PBE gives AgCu₂In (P4/mmm, #123) a minimum optical phonon frequency ω_min at the Γ point (imaginary modes negative) of 51.17 cm^-1. PET-OMat-S+D3(BJ) (machine-learned potential) gives antimony telluride (Sb₂Te₃) (R3̄m, #166) (-1% biaxial strain parallel to (0001)) a minimum optical phonon frequency ω_min at the Γ point (imaginary modes negative) of 49.43 cm^-1.